Computed values

cubic diamond (carbon), Au substitutional (Au$_{C}$), charge -1, spin 1, about C3v symmetry, nucleus: C with 3 C at 1.48 to 1.49 Å and 1 Au at 1.89 Å, 1.89 Å from the atom with the most spin by r²SCAN on HSE06 geometries (remark: in a test radical the isotropic part was over 25% off the all-electron value) -> isotropic ¹³C hyperfine coupling constant -3.98 MHz, ¹³C anisotropic hyperfine parameter b (A∥ = a + 2b) -1.53 MHz
4H-silicon carbide, B–Mg complex (B$_{C}$–Mg$_{Si}$), 4H polytype, charge 0, spin 1/2, on the hexagonal site of Si and the quasi-cubic site of C, about C1 symmetry, nucleus: C with 3 Si at 1.86 Å and 1 Mg at 2.15 Å, with the most spin by PBEsol on HSE06 geometries (remark: this charge is never the stable one) -> isotropic ¹³C hyperfine coupling constant 20.1 MHz, ¹³C anisotropic hyperfine parameter b (A∥ = a + 2b) 27.5 MHz, spin density integrated over the atom's Voronoi cell 0.290 electrons